First-principles data

formula, symmetry, functional, remark, energy of mixing from InGaS3 and AlGaS3 in the R3c structure [meV/atom]
rhombohedral AlInGa2S6, R3, SCAN, doubtful: it includes the strain energy of another functional's geometry, 1.878